DFT results

crystal, symmetry, system, method, remark, result
Mo2ZrS3Te3, P3m1, -, r2SCAN+rVV10, -, lowest zone-centre optic mode frequency (negative when imaginary) 19.32 cm^-1
LiHSe, Cc, -1.6% uniaxial strain along [001], r²SCAN, -, lowest zone-centre optic mode frequency (negative when imaginary) 81.33 cm^-1
Hg2Mg4SeTe5, P3m1, +1.6% uniaxial strain along [11-20], r²SCAN, -, lowest zone-centre optic mode frequency (negative when imaginary) 15.80 cm^-1
CdPbSTe, Pmm2, -, r²SCAN, -, lowest zone-centre optic mode frequency (negative when imaginary) 44.33 cm^-1
Li7O2Cl3, I4/mmm, on the lattice of Li7O2Br3, PBEsol, -, "lowest zone-centre optic mode frequency (negative when imaginary) 66.80 cm^-1; orientationally averaged electronic relative permittivity ε_r,∞ 3.046; static refractive index n(0) averaged over directions 1.745; birefringence Δn (n_e − n_o) -0.003"
AlScGe2O7, C2, -, PBEsol, -, "lowest zone-centre optic mode frequency (negative when imaginary) 28.63 cm^-1; orientationally averaged electronic relative permittivity ε_r,∞ 3.773; static refractive index n(0) averaged over directions 1.942"
gold indium sulfide (AuInS4), C2/m, -, r²SCAN, -, lowest zone-centre optic mode frequency (negative when imaginary) -320.0 cm^-1
hafnium zirconium sulfide (HfZr2S6), R-3, -, optB88-vdW, -, lowest zone-centre optic mode frequency (negative when imaginary) 55.98 cm^-1
chalcopyrite AgAlTe2, -, +0.8% biaxial strain in the (110) plane, r²SCAN, -, "lowest zone-centre optic mode frequency (negative when imaginary) 32.57 cm^-1; orientationally averaged electronic relative permittivity ε_r,∞ 7.586; static refractive index n(0) averaged over directions 2.754"
copper titanium fluoride (CuTiF6), Fm-3m, -, r²SCAN, doubtful, lowest zone-centre optic mode frequency (negative when imaginary) -1210 cm^-1
gold indium iodide (AuInI4), I-4, -, MACE-MPA-0 (machine-learned potential), -, lowest zone-centre optic mode frequency (negative when imaginary) 11.60 cm^-1
lanthanum scandium oxide (LaSc3O6), R3, -, r²SCAN, -, "lowest zone-centre optic mode frequency (negative when imaginary) 113.9 cm^-1; orientationally averaged electronic relative permittivity ε_r,∞ 4.483; static refractive index n(0) averaged over directions 2.117; birefringence Δn (n_e − n_o) -0.078"